DFT results

[LAK] tetragonal CoAu (P4/mmm): DOS within ~0.4 eV of E_F = 0.517 states/eV per atom, spin polarisation in the vicinity of the Fermi level = -54.21 %, largest on-site spin moment = 2.118 μ_B
[DFT-PBE] BaTaS3 (P63/mmc), neutral S vacancy, 30-atom cell (remark: doubtful): DOS within ~0.4 eV of E_F = 0.384 states/eV per atom